Na on Ga's site in zinc-blende GaAs in F-43m (charge -1, spin 1/2, about C3v symmetry, nucleus: As with 4 Ga at 2.45 to 2.46 Å, 3.59 Å from the atom with the most spin, mean of 3 alike) was studied in r2SCAN on HSE06 geometries (remark: the isotropic part lacks core polarization; in a test radical the isotropic part was over 25% off the all-electron value), where its ⁷⁵As isotropic hfcc equals 34.4 MHz and its ⁷⁵As dipolar hyperfine coupling A_dip (A∥ = A_iso + 2A_dip) equals 18.9 MHz.